First-principles data

compound & space group & theory & remark & result & experimental value \\
\hline
hexagonal boron nitride (0001) deposited on trigonal lanthanum oxide (0001) & - & r²SCAN+rVV10 with HSE06 band edges & - & VBO (BN − La$_{2}$O$_{3}$) 0.104 eV; CBO (BN − La$_{2}$O$_{3}$) 0.347 eV & - \\
Pm-3m Ni3Ge(100) on Cmc21 Ca3Ti2O7(100) & - & r²SCAN+rVV10 & - & shortest interfacial contact distance 1.92 angstrom; interface dipole barrier 2.98 eV & - \\
a-Nb$_{0.7}$Hf$_{0.3}$O$_{2.35}$/4H-SiC interface & - & DFT (r2SCAN) & a learned potential made the glass & volumetric mass density of the gate dielectric 4.47 g/cc; high-frequency dielectric constant of the insulator 3.60 & - \\
P63/mmc Mg(0001) on P-1 Mg2V2O7(001) & - & r²SCAN+rVV10 & this method failed a lab check: work of separation & interface separation energy 0.903 J m-2 & - \\
P63/mmc Co(0001) on P63/mmc Sr(0001) & - & r²SCAN+rVV10 & - & interface separation energy 2.30 J m-2; shortest interfacial contact distance 2.98 angstrom; ΔΦ (Co relative to Sr) 2.28 eV & - \\
a-Al$_{0.8}$Y$_{0.2}$O$_{1.5}$/gallium nitride interface & - & r²SCAN with hybrid band edges & a learned potential made the glass & valence band offset (VBO, barrier for holes) 1.54 eV & - \\
orthorhombic Ru$_{4}$Si$_{3}$(001)/α-GaGeTe(0001) junction & - & r²SCAN+rVV10 & this method failed a lab check: work of separation & interface separation energy 0.777 J m-2 & - \\
bilayer NbSe2Cl2 & - & r²SCAN+rVV10 & - & perpendicular interlayer spring constant per unit area (k$_{⊥}$) 44.1 GPa/nm; tangential stiffness 12.7 GPa/nm; vertical distance between the layers' facing surface atoms 2.22 angstrom & - \\
tetragonal calcium hydride chloride (001)/rock-salt terbium nitride (100) junction & - & r²SCAN+rVV10 & - & interface separation energy 0.347 J m-2; shortest interfacial contact distance 3.20 angstrom; interface dipole barrier -0.255 eV & - \\
P63/mmc Ru(0001) on F-43m GaAs(111)B & - & r²SCAN+rVV10 with HSE06 band edges & this method failed a lab check: a barrier's change between two metals on one substrate & E$_{c}$ − E$_{F}$ at the interface 0.700 eV; E$_{F}$ − E$_{v}$ at the interface 0.606 eV & Ru on GaAs: Schottky barrier for electrons = 0.87 eV (300 K, n-type, highest reported value) \\
Cc Cu2GeSe3(010) on Fd-3m La2Hf2O7(110) & - & r²SCAN+rVV10 & - & interface separation energy 0.818 J m-2; shortest interfacial contact distance 1.80 angstrom; interface dipole barrier 1.06 eV & - \\
tetragonal tungsten trioxide (001)/cubic gallium phosphide (100) junction & - & r²SCAN+rVV10 & - & shortest interfacial contact distance 1.88 angstrom; interface dipole barrier 0.111 eV & - \\
orthorhombic SrCaSi(001)/monoclinic magnesium metavanadate (001) junction & - & r²SCAN+rVV10 & - & interface separation energy 2.88 J m-2; shortest interfacial contact distance 2.19 angstrom; interface dipole barrier -2.23 eV & - \\
cubic aluminum arsenide (100) deposited on silica(110) (I-42d) & - & r²SCAN+rVV10 with HSE06 band edges & - & VBO (AlAs − SiO$_{2}$) 3.73 eV; CBO (AlAs − SiO$_{2}$) -2.11 eV & - \\
Au$_{2}$Ge$_{3}$La$_{2}$ & Cmcm & DFT (r2SCAN) & - & E$_{f}$ -0.8 eV per atom & - \\
Cmcm ZrSi2(010) on Fm-3m ZrO2(111) & - & r²SCAN+rVV10 & - & shortest interfacial contact distance 1.68 angstrom; interface dipole barrier 0.948 eV & - \\
tetragonal CoPt(100)/cubic carbon(100) junction & - & r²SCAN+rVV10 & this method failed a lab check: work of separation & interface separation energy 3.62 J m-2 & - \\
zirconium(0001)–monolayer gallium selenide interface & - & r²SCAN+rVV10 & the sheet didn't stay whole & ideal work of separation (unrelaxed) 4.46 J m-2; monolayer–substrate separation 2.21 angstrom; contact work function 4.33 eV; vacuum level (VL) shift due to the added sheet 0.813 eV & - \\
Ge/Si0.34375Ge0.65625 on Si0.75Ge0.25(001) & - & HSE06 with spin–orbit coupling & - & CBO (Si$_{0.34375}$Ge$_{0.65625}$ − Ge) -0.155 eV; VBO (Ge − Si$_{0.34375}$Ge$_{0.65625}$) 0.361 eV; theoretical energy gap of Ge 0.583 eV; theoretical energy gap of Si$_{0.34375}$Ge$_{0.65625}$ 0.789 eV & - \\
Cmcm BaPdS2(110) on Fm-3m NaCl(110) & - & r²SCAN+rVV10 with HSE06 band edges & - & VBO (BaPdS$_{2}$ − NaCl) 3.39 eV; CBO (BaPdS$_{2}$ − NaCl) -2.10 eV & - \\
lanthanum scandate/lanthanum yttrium oxide heterostructure on a (001) PbZrO$_{3}$ substrate & - & a dielectric-dependent hybrid with spin–orbit coupling & - & VBO (LaScO$_{3}$ − LaYO$_{3}$) 0.139 eV; theoretical energy gap of LaScO$_{3}$ 6.04 eV; theoretical energy gap of LaYO$_{3}$ 6.86 eV & - \\
I4/mmm In(101) on P6/mmm ScB2(11-20), fit 3 & - & r²SCAN+rVV10 & - & interface separation energy 2.12 J m-2; shortest interfacial contact distance 2.54 angstrom; ΔΦ (In relative to ScB$_{2}$) 0.181 eV & - \\
a-Al$_{2}$O$_{3}$–FeSr interface & - & DFT (r2SCAN) & a learned potential made the glass & work function of the separated electrode 2.57 eV; work of separation W$_{sep}$ without relaxation 2.02 J m-2 & - \\
orthorhombic Cu$_{2}$SnTe$_{3}$(010)/rhombohedral calcium cyanamide (01-12) junction & - & r²SCAN+rVV10 & - & shortest interfacial contact distance 2.05 angstrom; interface dipole barrier 0.466 eV & - \\